formula  space group  theory  result
lanthanum iron thorium nitride LaFeTh₂N₅  No. 140  r²SCAN  volume 15 Å³/atom
Na₆Ge₂O₇  No. 15  r²SCAN  density 3.22 g cm⁻³; E_hull (compound itself excluded from the hull) 26 meV atom⁻¹; cohesive energy (E_coh) 4.15 eV per atom